First-principles data

According to DFT (r2SCAN), Ge₃C (P3m1) has a DOS near E_F (about ±0.2 eV) of 0.165 states/eV per atom and a mean carrier speed at the Fermi energy of 4.722 10⁵ m/s.

At the r²SCAN+rVV10 level, Br substituting for Se (site 1 of 4) in Pt3TeSSe4 (Cm) (1 in 12) shows a DOS near E_F (about ±0.4 eV) of 0.288 states/eV per atom.

At the HSEsol level, a (101̄0)-oriented B4 ZnO surface (11.2 Å film) shows an EA of 4.6 eV. Experimentally, it has an electron affinity of 4.6 eV (single crystal, (10-10) face, sputtered and annealed, extrapolated to time zero after annealing, ARUPS).

At the DFT (r2SCAN) level, Sr_Na in monoclinic NaOH (1 in 16) (remark: doubtful) shows a lattice parameter c of 6.101 Å and a per-atom volume change ΔV/V_0 of 9.988 %.

At the PET-MAD-S 1.6 (machine-learned potential) level, a sheet of ZrPt3Se8 shows a formation energy from the elements of -0.6 eV atom⁻¹.

At the DFT (PBE) level, TaNi₃ (Pmmn) shows a DOS near E_F (about ±0.4 eV) of 0.634 states/eV per atom.

According to DFT (PBE), the (010) surface of GeSi2N4 (P21/m) (6.0 Å film) has an ionisation energy of 6.2 eV.

According to PET-OMat-S (machine-learned potential), the (110) surface of MoGeSi (I4mm) (11.5 Å film) has a surface energy of 1.7 J m⁻².

At the HSE03 level, a (001)-oriented rock-salt AgCl surface (Fm3̄m) (8.2 Å film) shows a calculated bandgap energy of 2.3 eV. In the lab, bulk AgCl (Fm-3m) shows a band gap of 3.25 eV (indirect).

According to DFT (PBEsol), a (101̄0)-oriented CoMn surface (R3̄m) (5.6 Å film) (remark: doubtful) has a surface energy of 3.6 J m⁻².

According to DFT (LDA), a neutral Si vacancy (site 1 of 3) in Nb3WSi8 (Immm) (36-atom cell, from the pure elements) (remark: doubtful: it includes the strain energy of another functional's geometry) has a formation enthalpy of 3.5 eV.

At the PET-OMat-S (machine-learned potential) level, Ba₂Ca₅ (C2/m) shows a Voigt–Reuss–Hill shear modulus of 5.69 GPa and a VRH Young's modulus of 14.90 GPa.

According to DFT (PBEsol), neutral V_C (next to 3 Si and 1 Sn) in ordered Sn₀.₅Si₀.₅C (P3m1) (36-atom cell) (remark: doubtful) has a net spin magnetic moment per cell of 0.202 Bohr magnetons and a highest spin magnetic moment among all atomic sites of 0.013 Bohr magnetons.

According to DFT (LDA), a (112̄0)-oriented GaAlNAs surface (R3m) (7.1 Å film) (remark: doubtful: it includes the strain energy of another functional's geometry) has a surface energy of 0.4 J m⁻².

At the DFT (r2SCAN) level, Na₄ZrSnSe₆ (P1) shows a calculated bandgap energy of 1.0 eV.

At the DFT (PBEsol) level, Ga2PSb (I-42d) shows a density ρ of 5.077 g/cm3, an avg. NN distance r_NN of 2.438 Å, a lattice constant a of 5.778 Å, a lattice parameter c of 11.45 Å and a mean Sb–neighbor distance (4 nearest neighbors) of 2.627 Å.

At the rev-vdW-DF2 level, neutral V_Se in GeSe₂ (P3̄m1) (27-atom cell) shows a mean radial displacement of the defect's first coordination shell (positive outward) of 0.254 Å and a greatest distance moved by any host atom of 0.254 Å.

According to SevenNet-l3i5 (machine-learned potential), As_Si (next to 4 Sn) in ordered Sn₀.₅Ge₀.₂₅Si₀.₂₅ (P3m1) (1 in 8) has a ΔE_sub of 0.0 eV.

According to PET-OMat-S (machine-learned potential), the (001) surface of zabuyelite (Li2CO3) (C2/c) (8.7 Å film) has a surface energy of 0.2 J m⁻².

At the LAK level, a sheet of WMoTeSe3 (remark: doubtful) shows an ionisation energy of 4.9 eV.

At the DFT (PBEsol) level, a (101̄0)-oriented ordered Sn₀.₅Ge₀.₅ surface (P3̄m1) (3.7 Å film, hydrogen-capped) shows a nucleus-to-nucleus film thickness excluding hydrogen atoms of 1.269 Å and a smallest separation between two non-hydrogen atoms of 2.503 Å.

According to WC, a (112̄0)-oriented NaMoO₂ surface (R3̄m) (8.5 Å film) has an E_vac − E_F of 2.4 eV.

At the PBE0@PBE level, a (100)-oriented Sr₂MgB₂O₆ surface (C2/m) (11.8 Å film) shows an EA of 0.6 eV.

According to SevenNet-0 (machine-learned potential), a (101)-oriented CuO surface (P4₂/mmc) (10.3 Å film) has a surface energy of 0.6 J m⁻².